MgZn$_{4}$O$_{5}$ (space group Immm, #71), Ag$_{\mathrm{Zn}}$ (site 2 of 2), 1/20 substitution | HSE06 hybrid DFT | lattice constant a: 3.039 Å | lattice constant b: 4.242 Å | lattice constant c: 15.19 Å | mean distance from the doped site to its 6 nearest neighbours: 2.252 Å | change in volume per atom: 1.246 %
SrH2S2 (space group P-3m1), neutral Sr vacancy, 45-atom cell | r2SCAN+D3(BJ) | mean outward shift of the defect site's first shell of neighbours: -0.034 Å | largest shift of a host atom: 0.894 Å
δ-molybdenum mononitride (space group P6$_{3}$mc, #186), Sc$_{\mathrm{Mo}}$ (site 1 of 2), 1/16 substitution | HSE06 hybrid DFT (remark: doubtful: a reported test of magnetic order or of stability may not show what is said of it) | substitution energy: -2.05 eV
HfTaAu (space group P4/nmm, #129) | PET-OMAD-S (machine-learned potential) | formation energy: -0.35 eV per atom
(001) Ag$_{4}$Al$_{7}$ surface (space group C2/m, #12), slab thickness = 19.7 Å | r2SCAN meta-GGA | theoretical band gap: 0.00 eV
Na5InS4 (space group P21/m), neutral Na vacancy (site 3 of 4), 40-atom cell | DD-r2SCANH (remark: doubtful) | net spin moment of the cell: 1 μB
titanium trisulfide (TiS$_{3}$) (space group P2$_{1}$/m, #11), Li$_{\mathrm{Ti}}$, 1/8 substitution | vdW-DF-C09 (remark: doubtful: it includes the strain energy of another functional's geometry) | substitution energy: 4.11 eV
ScRh3B4 (space group P63/m), Y substituting for Sc, 1 in 4 | MS0 (remark: doubtful: it includes the strain energy of another functional's geometry) | substitution energy: 0.81 eV
Ba2SrPbSe4 (space group P2/m), neutral Ba vacancy (site 2 of 2), 32-atom cell | r2SCAN+rVV10 (remark: doubtful: the moment doesn't fit the electron count, so bands are partly filled on this k-mesh) | net spin moment of the cell: 1.383 μB | largest spin moment on one atom: 0.090 μB
Zr$_{2}$V$_{3}$Pt (space group P6$_{3}$/mmc, #194), Pt$_{\mathrm{Zr}}^{0}$, calculated in a cell of 36 atoms | DFT-LDA | density of states within about 0.4 eV of the Fermi level: 1.076 states/eV per atom
Ta$_{2}$VFe$_{3}$ (space group P6$_{3}$/mmc, #194), Vac$_{\mathrm{Ta}}^{0}$, 36-atom cell, chemical potentials of the pure elements | DFT (PBEsol) | formation energy: 3.59 eV
(100) SrIr$_{2}$In$_{2}$ surface (space group P4/nmm, #129), slab thickness = 4.5 Å | HSE06 hybrid DFT | theoretical band gap: 0.00 eV